Simulation summary

Ta3Nb2Ru(101) surface in C2/m, no. 12
functional: r2SCAN
work function Φ: 4.59 eV

LaRh5Si2(103) surface in Immm, no. 71
functional: r2SCAN
work function Φ: 4.27 eV

Ca3Pd2Ga9(001) surface in Immm, no. 71
functional: r2SCAN
work function Φ: 3.38 eV

BiInS2(100) surface in P21/m, no. 11
functional: r2SCAN+rVV10
work function Φ: 4.72 eV

FeCo4Al(310) surface in C2/m, no. 12
functional: r2SCAN
work function Φ: 4.76 eV

Y3Pd2 in R-3, (10-10) surface
functional: r2SCAN+rVV10
work function Φ: 3.38 eV

Y6CN2(20-1) surface in C2/m, no. 12
functional: r2SCAN+rVV10
work function Φ: 3.74 eV

Pd2B(120) surface in Pnnm, no. 58
functional: RPBE
work function Φ: 4.81 eV

LaPdSn(10-10) surface in P-62m, no. 189
functional: r2SCAN
work function Φ: 2.71 eV

V3N2(01-12) surface in R-3c, no. 167
functional: r2SCAN
work function Φ: 3.41 eV

Pd5Se4(100) surface in I4/m, no. 87
functional: r2SCAN
work function Φ: 5.12 eV

Pd4Ge(010) surface in P-1, no. 2
functional: RPBE
work function Φ: 4.72 eV

CaNiSi(001) surface in P4/nmm, no. 129, non-spin-polarized
functional: r2SCAN
work function Φ: 2.21 eV

LaAlSi2(0001) surface in P-3m1, no. 164
functional: r2SCAN
work function Φ: 4.31 eV

NiCuBi2(10-11) surface in P-3m1, no. 164, non-spin-polarized
functional: r2SCAN
work function Φ: 4.33 eV

LiY3Zn2(01-11) surface in P-3m1, no. 164
functional: r2SCAN
work function Φ: 3.03 eV